First-principles data

crystal	space group	functional	remark	DD-r2SCANH minimum direct gap minus fundamental gap [eV]
HoGaO3	Pnma	DD-r²SCANH	4f levels left out	0.00
ScInO3	Ibca	DD-r²SCANH with spin-orbit coupling	-	0.00
Zn2SnGeP4	I-4	DD-r²SCANH with spin-orbit coupling	-	0.16
Zn2Te3O8	C2/c	DD-r²SCANH with spin-orbit coupling	-	0.00
ZnP2	P41212	DD-r²SCANH with spin-orbit coupling	-	0.12
CaZn2P2	P-3m1	DD-r²SCANH with spin-orbit coupling	-	0.37
CdGeO3 ilmenite	R-3	DD-r²SCANH with spin-orbit coupling	-	0.15
Zr3GeO8	I-42m	DD-r²SCANH with spin-orbit coupling	-	0.19
Si2(CN2)N2	Aea2	DD-r²SCANH	-	0.04
CuAlTe2	I-42d	DD-r²SCANH with spin-orbit coupling	-	0.02
Sr2SeS	R-3m	DD-r²SCANH with spin-orbit coupling	-	0.62
ZnBeS2	R3m	DD-r²SCANH with spin-orbit coupling	-	0.67
quartz (SiO2)	P3221	DD-r²SCANH	-	0.31
GaOF	P41212	DD-r²SCANH with spin-orbit coupling	-	0.00
AgHg2AlS4	I-42m	DD-r²SCANH with spin-orbit coupling	-	0.03
ZnGeAsP	Cc	DD-r²SCANH with spin-orbit coupling	-	0.09
BaAgP	P63/mmc	DD-r²SCANH with spin-orbit coupling	-	0.47
wolframite InNbO4	-	DD-r²SCANH with spin-orbit coupling	-	0.15
Ag2InAlTe4	I-4	DD-r²SCANH with spin-orbit coupling	-	0.00
InGaAl2O6	Pna21	DD-r²SCANH with spin-orbit coupling	-	0.01
Zn2Sn2SbP3	C2	DD-r²SCANH with spin-orbit coupling	-	0.00
ordered In1.5Ga0.5O3	R-3	DD-r²SCANH with spin-orbit coupling	-	0.08
defect chalcopyrite ZnGa2Te4	-	DD-r²SCANH with spin-orbit coupling	-	0.21
CuGaOSe	P21/c	DD-r²SCANH with spin-orbit coupling	-	0.02
Ba2Ta2O7	Imma	DD-r²SCANH with spin-orbit coupling	-	0.19
ThNF	R-3m	DD-r²SCANH with spin-orbit coupling	-	0.00
wurtzite MgSe	-	DD-r²SCANH with spin-orbit coupling	-	0.00
Ag4TeSe5	P1	DD-r²SCANH with spin-orbit coupling	-	0.20
Ba2Ti3O8	C2/m	DD-r²SCANH with spin-orbit coupling	-	0.04
RbNaS2O7	P-1	DD-r²SCANH with spin-orbit coupling	-	0.03
BN	P63/mmc	DD-r²SCANH	-	0.75
NaZnF3	Pnma	DD-r²SCANH with spin-orbit coupling	-	0.00